| formula | space group | case | method | remark | electron affinity [eV] | experimental value |
|---|---|---|---|---|---|---|
| high-pressure cubic palladium difluoride(001) slab | - | 7.9 Å film | GGA-PBEsol | doubtful: the cells may differ in a second way, such as a distortion that only some of them made, so their differences needn't come from the stated change | 6.12 | - |
| hexagonal PbS (lead monosulfide) | P6₃mc, No. 186 | (112̄0) facet, 8.2 Å film | r²SCAN | - | 3.34 | PbS (Fm-3m): electron affinity = 4.6 eV (300 K) |